Simulation summary

Calculations on Ga2MgO4 (space group R3m) with r2SCAN meta-GGA (remark: signs depend on the cell's orientation) yield a Pockels tensor component r33 of -0.80 pm/V, a Pockels tensor component r22 of -0.70 pm/V, a Pockels tensor component r51 of 0.43 pm/V and a Pockels tensor component r13 of 0.19 pm/V. Calculations on valence-band holes in Na3As (space group P6_3/mmc) with HSE06 with spin–orbit coupling yield a Seebeck coefficient at 300 K and a carrier concentration of 1e+18 cm⁻³ of 532 μV K⁻¹, a Seebeck coefficient at 300 K and a carrier concentration of 1e+19 cm⁻³ of 340 μV K⁻¹, a Seebeck coefficient at 300 K and a carrier concentration of 1e+20 cm⁻³ of 189 μV K⁻¹ and a Seebeck coefficient at 300 K and a carrier concentration of 1e+21 cm⁻³ of 84 μV K⁻¹. Calculations on electrons in Mg(BF4)2 (space group C2/m) with HSE06 with spin–orbit coupling yield a (S²σ/τ)_max at T = 300 K of 3.3 ×10¹⁰ W/(m K² s), a (S²σ/τ)_max at T = 600 K of 9.3 ×10¹⁰ W/(m K² s) and a (S²σ/τ)_max at T = 900 K of 17 ×10¹⁰ W/(m K² s). Calculations on MnAgF6 (space group P-1) with r²SCAN+U and HSE06 yield a position of the strongest infrared absorption band of 544 cm-1, a band strength A of the most intense IR absorption of 1039 km/mol, an IR intensity summed over all modes of 3079 km/mol and a maximum polar LO phonon wavenumber of 730 cm-1. Calculations on Rb2SnAs2 (space group Ibam) with r²SCAN with spin–orbit coupling (remark: The undoped crystal's own electrons and holes change the coefficient by 10 μV/K or more up to 10¹⁸ per cm³ at 900 K, and the second set's often at heavier doping and lower temperature too. Those values hang on the gap, and on giving electrons and holes the same relaxation time. r2SCAN usually makes a gap too narrow. HSE06 gives these bands a gap of 1.59 eV) yield an intrinsic Seebeck coefficient at 600 K with DOS scattering of -957 μV K⁻¹ and an intrinsic Seebeck coefficient at 900 K with DOS scattering of -596 μV K⁻¹. Calculations on Sc2Se3 (space group P2_1/m) (T = 300 K) with r²SCAN+rVV10 yield a lattice thermal conductivity of 4.1 W m-1 K-1, an isotopically pure lattice thermal conductivity of 4.2 W m-1 K-1, a lattice thermal conductivity of a polycrystal with 100 nm grains of 2.6 W m-1 K-1, a lattice thermal diffusivity (D_lat) of 2.6 mm²/s, an isochoric heat capacity Cv of 1.60 MJ/(m³ K) and a heat-capacity-weighted relative anharmonic linewidth (% of phonon frequency) of 1.5. Calculations on InCd2AgS4 (space group I-42m) with r2SCAN meta-GGA yield a powder SHG coefficient of 11.0 pm/V, a max. d_SHG (all polarizations parallel) of 15.0 pm/V and a Miller's rule coefficient Δ of 0.089 pm/V. With r²SCAN+rVV10, we obtain for NpAg2Ba2S5 (space group C2/m) (T = 300 K) a median mean free path of heat-carrying phonons of 23 nm, a median phonon group velocity (heat-carrying modes) of 1.7 km/s and a thermal-conductivity-weighted median phonon lifetime of 13 ps. With r²SCAN+U, we obtain for Fe3B7O13Cl (space group R3c) a Fe c-axis RMS displacement at 298 K of 0.079 Å, a root mean square atomic displacement (Fe, ⊥ c, 298 K) of 0.076 Å, a B c-axis RMS displacement at 298 K of 0.065 Å, a root mean square atomic displacement (B, ⊥ c, 298 K) of 0.061 Å, an O c-axis RMS displacement at 298 K of 0.069 Å and a root mean square atomic displacement (O, ⊥ c, 298 K) of 0.064 Å. With HSE06 with spin–orbit coupling, we obtain for AgGe2As3 (space group Cc) an intrinsic thermopower at 300 K of 33 μV K⁻¹, an intrinsic thermopower at 600 K of 20 μV K⁻¹ and an intrinsic thermopower at 900 K of -4 μV K⁻¹. Calculations on Bi2MgSnO6 (space group R3) with r2SCAN meta-GGA yield a total (electronic + ionic) dielectric constant of 34.4. Calculations on KGeON (space group Pca2_1) (T = 600 K) with r2SCAN meta-GGA yield a median mean free path of heat-carrying phonons of 14 nm, a median phonon group velocity (heat-carrying modes) of 3.0 km/s and a thermal-conductivity-weighted median phonon lifetime of 3.7 ps.